Computed values

Crystal	Case	Method	Remark	Result
ligand substitution [Fe(H2O)6]²⁺ + H3SiO4⁻ ⇄ [Fe(H3SiO4)(H2O)5]⁺ + H2O in aqueous medium	ligand, in any protonation state: silicate	PBE0-D3(BJ)/SMD//B3LYP-D4 with 12 explicit outer waters	the same calculation in ωB97M-V/SMD missed its lab check; the method's mean absolute error on like measurements is 2.2 log units	common logarithm of the equilibrium binding constant at 25 °C 3.0
the aqueous equilibrium [Ir(NH3)4(H2O)2]³⁺ + NH3 ⇌ [Ir(NH3)5(H2O)]³⁺ + H2O	-	ωB97M-V/SMD//B3LYP-D4 with no outer waters	this method missed its lab check; the method's mean absolute error on like measurements is 8.1 log units	common logarithm of the equilibrium binding constant at 25 °C 11.6; standard Gibbs free energy of reaction at 25 °C -66.0 kJ mol⁻¹
ligand substitution in water (C2H6O7P2²⁻ + [Ga(H2O)6]³⁺ ⇌ [Ga(C2H6O7P2)(H2O)4]⁺ + 2 H2O)	ligand, in any protonation state: 1-hydroxyethane-1,1-diphosphonate	ωB97M-V/C-PCM//B3LYP-D4 with no outer waters	the same calculation in ωB97M-V/SMD missed its lab check	common logarithm of the equilibrium binding constant at 25 °C 40.6
formation of [GaF2(H2O)4]⁺ from [GaF(H2O)5]²⁺ and F⁻ in water with loss of H2O	-	LC-ωPBE-D3(BJ)/SMD//B3LYP-D4 with no outer waters	the same calculation in ωB97M-V/SMD missed its lab check; the method's mean absolute error on like measurements is 8.8 log units	common logarithm of the equilibrium binding constant at 25 °C 21.9
aqueous-phase complex formation equilibrium [Fe(H2O)6]³⁺ + C2H4NO2⁻ ⇄ [Fe(C2H5NO2)(OH)(H2O)4]²⁺ + H2O	ligand, in any protonation state: glycinate	ωB97M-V/SMD//B3LYP-D4 with no outer waters	this method missed its lab check; the method's mean absolute error on like measurements is 8.1 log units	common logarithm of the equilibrium binding constant at 25 °C 24.3; standard Gibbs free energy of reaction at 25 °C -138.5 kJ mol⁻¹
the aqueous equilibrium [Co(C2H8N2)(H2O)4]²⁺ + C2H8N2 ⇌ [Co(C2H8N2)2(H2O)2]²⁺ + 2 H2O	ligand, in any protonation state: ethylenediamine	PBE0-D3(BJ)/SMD//B3LYP-D4 with 12 explicit outer waters	the same calculation in ωB97M-V/SMD missed its lab check; the method's mean absolute error on like measurements is 2.2 log units; a structure keeps a stray imaginary mode	common logarithm of the equilibrium binding constant at 25 °C 9.0
the aqueous equilibrium [Ca(H2O)9]²⁺ + Cl⁻ ⇌ [CaCl(H2O)6]⁺ + 3 H2O	-	ωB97M-V/SMD//B3LYP-D4 with no outer waters	this method missed its lab check; the method's mean absolute error on like measurements is 8.1 log units	common logarithm of the equilibrium binding constant at 25 °C 7.7; standard Gibbs free energy of reaction at 25 °C -43.7 kJ mol⁻¹
[Sn(H2O)5]²⁺ + C2H8N2 = [Sn(C2H8N2)(H2O)2]²⁺ + 3 H2O (aqueous)	ligand, in any protonation state: ethylenediamine	ωB97M-V/C-PCM//B3LYP-D4 with no outer waters	the same calculation in ωB97M-V/SMD missed its lab check	common logarithm of the equilibrium binding constant at 25 °C 16.9
coordination of the C6H5O7³⁻ ligand to [Sn(H2O)5]²⁺ that forms [Sn(C6H5O7)(H2O)]⁻ and liberates 4 H2O under aqueous conditions	ligand, in any protonation state: citrate	PBE0-D3(BJ)/SMD//B3LYP-D4 with 12 explicit outer waters	the same calculation in ωB97M-V/SMD missed its lab check; the method's mean absolute error on like measurements is 2.2 log units	common logarithm of the equilibrium binding constant at 25 °C 12.6
Cu(H2O)4+ + C2F3O2- = Cu(C2F3O2)(H2O)3 + H2O (aqueous)	ligand, in any protonation state: trifluoroacetate	ωB97M-V/SMD//B3LYP-D4 with no outer waters	this method missed its lab check; the method's mean absolute error on like measurements is 8.1 log units	common logarithm of the equilibrium binding constant at 25 °C 0.9; standard Gibbs free energy of reaction at 25 °C -5.3 kJ mol⁻¹
ligand substitution reaction [In(NH3)(H2O)5]³⁺ + NH3 → [In(NH3)2(H2O)4]³⁺ + H2O in water	-	PBE0-D3(BJ)/SMD//B3LYP-D4 with 12 explicit outer waters	the same calculation in ωB97M-V/SMD missed its lab check; the method's mean absolute error on like measurements is 2.2 log units	common logarithm of the equilibrium binding constant at 25 °C 2.7
[Cd(H2O)7]²⁺ + C3H4N2 = [Cd(C3H4N2)(H2O)5]²⁺ + 2 H2O (aqueous)	ligand, in any protonation state: imidazole	ωB97M-V/SMD//B3LYP-D4 with no outer waters	this method missed its lab check; the method's mean absolute error on like measurements is 8.1 log units	common logarithm of the equilibrium binding constant at 25 °C 4.7; standard Gibbs free energy of reaction at 25 °C -27.0 kJ mol⁻¹
the aqueous equilibrium [Zn(H2O)6]²⁺ + C5H7O2⁻ ⇌ [Zn(C5H7O2)(H2O)4]⁺ + 2 H2O	ligand, in any protonation state: acetylacetonate	LC-ωPBE-D3(BJ)/SMD//B3LYP-D4 with no outer waters	the same calculation in ωB97M-V/SMD missed its lab check; the method's mean absolute error on like measurements is 8.8 log units	common logarithm of the equilibrium binding constant at 25 °C 14.6
aqueous equilibrium [Fe(CN)4(H2O)2]⁻ + CN⁻ ⇌ [Fe(CN)5(H2O)]²⁻ + H2O	ligand, in any protonation state: cyanide	PBE0-D3(BJ)/SMD//B3LYP-D4 with 12 explicit outer waters	the same calculation in ωB97M-V/SMD missed its lab check; the method's mean absolute error on like measurements is 2.2 log units	common logarithm of the equilibrium binding constant at 25 °C 11.9
conversion of [Sr(H2O)9]²⁺ to dissolved [Sr(HPO4)(H2O)7] in water with uptake of one HPO4²⁻ and loss of 2 H2O	ligand, in any protonation state: phosphate	PBE0-D3(BJ)/SMD//B3LYP-D4 with 12 explicit outer waters	the same calculation in ωB97M-V/SMD missed its lab check; the method's mean absolute error on like measurements is 2.2 log units	common logarithm of the equilibrium binding constant at 25 °C 1.6
the aqueous equilibrium [Cu(C2H4NO2)(H2O)] + C2H4NO2⁻ ⇌ [Cu(C2H4NO2)2]⁻ + H2O	ligand, in any protonation state: glycinate	r2SCAN-D4/SMD//B3LYP-D4 with no outer waters	the same calculation in ωB97M-V/SMD missed its lab check; the method's mean absolute error on like measurements is 8.8 log units	common logarithm of the equilibrium binding constant at 25 °C 7.8
displacement of 2 H2O from aqueous [Ga(H2O)6]³⁺ by one C3H10N2 to form [Ga(C3H10N2)(H2O)4]³⁺	ligand, in any protonation state: 1,3-diaminopropane	LC-ωPBE-D3(BJ)/SMD//B3LYP-D4 with no outer waters	the same calculation in ωB97M-V/SMD missed its lab check; the method's mean absolute error on like measurements is 8.8 log units	common logarithm of the equilibrium binding constant at 25 °C 20.3
the aqueous equilibrium [La(H2O)9]³⁺ + C5H7O2⁻ ⇌ [La(C5H7O2)(H2O)7]²⁺ + 2 H2O	ligand, in any protonation state: acetylacetonate	ωB97M-V/SMD//B3LYP-D4 with no outer waters	this method missed its lab check; the method's mean absolute error on like measurements is 8.1 log units	common logarithm of the equilibrium binding constant at 25 °C 11.9; standard Gibbs free energy of reaction at 25 °C -67.9 kJ mol⁻¹
[Cu(H3SiO4)(H2O)5]⁺(aq) + H3SiO4⁻(aq) ⇌ [Cu(H3SiO4)2(H2O)3](aq) + 2 H2O	ligand, in any protonation state: silicate	PBE0-D3(BJ)/SMD//B3LYP-D4 with 12 explicit outer waters	the same calculation in ωB97M-V/SMD missed its lab check; the method's mean absolute error on like measurements is 2.2 log units	common logarithm of the equilibrium binding constant at 25 °C 1.5
[Zn(NH3)3(H2O)3]²⁺ + NH3 = [Zn(NH3)4]²⁺ + 3 H2O (aqueous)	-	PBE0-D3(BJ)/SMD//B3LYP-D4 with 12 explicit outer waters	the same calculation in ωB97M-V/SMD missed its lab check; the method's mean absolute error on like measurements is 2.2 log units	common logarithm of the equilibrium binding constant at 25 °C 5.1
aqueous-phase complex formation equilibrium [Ga(H2O)6]³⁺ + H2PO4⁻ ⇄ [Ga(H2PO4)(H2O)5]²⁺ + H2O	ligand, in any protonation state: phosphate	r2SCAN-D4/SMD//B3LYP-D4 with no outer waters	the same calculation in ωB97M-V/SMD missed its lab check; the method's mean absolute error on like measurements is 8.8 log units	common logarithm of the equilibrium binding constant at 25 °C 11.8
the aqueous equilibrium [Co(H2O)6]²⁺ + HPO4²⁻ ⇌ [Co(HPO4)(H2O)5] + H2O	ligand, in any protonation state: phosphate	PBE0-D3(BJ)/SMD//B3LYP-D4 with no outer waters	the same calculation in ωB97M-V/SMD missed its lab check; the method's mean absolute error on like measurements is 8.8 log units; a structure keeps a stray imaginary mode	common logarithm of the equilibrium binding constant at 25 °C 13.8
ligand substitution in water (C5H7NO4²⁻ + [In(H2O)6]³⁺ ⇌ [In(C5H7NO4)(H2O)3]⁺ + 3 H2O)	ligand, in any protonation state: L-glutamate	PBE0-D3(BJ)/SMD//B3LYP-D4 with 12 explicit outer waters	the same calculation in ωB97M-V/SMD missed its lab check; the method's mean absolute error on like measurements is 2.2 log units	common logarithm of the equilibrium binding constant at 25 °C 15.4
the aqueous equilibrium [Y(H2O)8]³⁺ + C2H3O2⁻ ⇌ [Y(C2H3O2)(H2O)6]²⁺ + 2 H2O	ligand, in any protonation state: acetate	ωB97M-V/SMD//B3LYP-D4 with no outer waters	this method missed its lab check; the method's mean absolute error on like measurements is 8.1 log units	common logarithm of the equilibrium binding constant at 25 °C 8.0; standard Gibbs free energy of reaction at 25 °C -45.8 kJ mol⁻¹